Calculated properties

4H-SiC, substitutional Au impurity at the Si site, 4H polytype, charge +1, spin 1, on the hexagonal site of Si, about Cs symmetry, nucleus: C with 3 Si at 1.87 to 1.90 Å and 1 Au at 2.09 Å, 3.45 Å from the atom with the most spin, mean of 2 alike by r²SCAN on HSE06 geometries (remark: the ground state is unsure; in a test radical the isotropic part was over 25% off the all-electron value) -> A_iso(¹³C) 11.2 MHz, ¹³C anisotropic hyperfine parameter b (A∥ = a + 2b) 6.92 MHz
cubic diamond (C), complex of a substitutional Ge impurity and the C self-interstitial, charge -1, spin 1/2, about Cs symmetry, nucleus: C with 3 C at 1.33 to 1.40 Å, part of the defect and with the most spin by DD-PBE0 on HSE06 geometries -> A_iso(¹³C) 70.9 MHz, ¹³C anisotropic hyperfine parameter b (A∥ = a + 2b) 77.5 MHz, net spin within the atom's Voronoi cell 0.648 electrons